Calculated properties

formula; symmetry; method; result
AlCaKH6; P312; r²SCAN shifted to the HSE06 gap; "refractive index at 589 nm (across c) 1.72; refractive index at 589 nm (along c) 1.68"
silicon pyrophosphate (SiP2O7); P-1; r²SCAN shifted to the HSE06 gap; "refractive index at 589 nm (at 42° from b) 1.60; refractive index at 589 nm (at 29° from c) 1.61; refractive index at 589 nm (at 30° from a) 1.62"
Na3Cd2AuO6; C2/m; r²SCAN shifted to the HSE06 gap; "refractive index at 589 nm (perpendicular to the ab plane) 2.18; refractive index at 589 nm (along a) 2.33; refractive index at 589 nm (along b) 2.35"
NiMg30CuO32; P4/mmm; r²SCAN+U shifted to the HSE06 gap; "refractive index at 589 nm (across c) 1.67; refractive index at 589 nm (along c) 1.68"
Ba2SeO5; I4mm; r²SCAN shifted to the HSE06 gap; "refractive index at 589 nm (across c) 1.84; refractive index at 589 nm (along c) 1.78"
SnRb6Br8; R-3; r²SCAN+rVV10 shifted to the HSE06 gap; "refractive index at 589 nm (across c) 1.82; refractive index at 589 nm (along c) 1.81"
NiP4O11; P21/c; r²SCAN+U shifted to the HSE06 gap; "refractive index at 589 nm (at 57° from c) 1.59; refractive index at 589 nm (along b) 1.59; refractive index at 589 nm (at 23° from a) 1.60"
Bi2Ag3Cs3; R-3m; r²SCAN+rVV10 shifted to the HSE06 gap; "refractive index at 589 nm (across c) 3.84; refractive index at 589 nm (along c) 4.50"
Cs3AtCl2; P-3m1; r²SCAN shifted to the HSE06 gap+SOC; "refractive index at 589 nm (across c) 1.72; refractive index at 589 nm (along c) 1.74"
RbMgCO3F; P-62m; r²SCAN shifted to the HSE06 gap; "refractive index at 589 nm (across c) 1.59; refractive index at 589 nm (along c) 1.46"
VSnSbO6; P-31c; r²SCAN+U shifted to the HSE06 gap; "refractive index at 589 nm (across c) 2.18; refractive index at 589 nm (along c) 2.03"
Pb2SiS4; P21/c; r²SCAN shifted to the HSE06 gap; "refractive index at 589 nm (at 9° from a) 2.77; refractive index at 589 nm (along b) 2.81; refractive index at 589 nm (nearly perpendicular to the ab plane) 2.90"
VTl2LiCl5; Cmc21; r²SCAN+U+rVV10 shifted to the HSE06 gap; "refractive index at 589 nm (along a) 2.03; refractive index at 589 nm (along b) 2.00; refractive index at 589 nm (along c) 1.99"
C27H29NO6S; P1; r²SCAN+rVV10 shifted to the HSE06 gap; "refractive index at 589 nm (nearly perpendicular to the ac plane) 1.69; refractive index at 589 nm (at 26° from a) 1.73; refractive index at 589 nm (at 18° from c) 1.80"
Cr4Bi3YO12; Pm; r²SCAN+U shifted to the HSE06 gap; "refractive index at 589 nm (along b) 2.48; refractive index at 589 nm (at 17° from c) 2.49; refractive index at 589 nm (at 17° from a) 2.50"
Zn2NBr; Pnma; r²SCAN shifted to the HSE06 gap; "refractive index at 589 nm (along a) 2.17; refractive index at 589 nm (along b) 2.21; refractive index at 589 nm (along c) 2.22"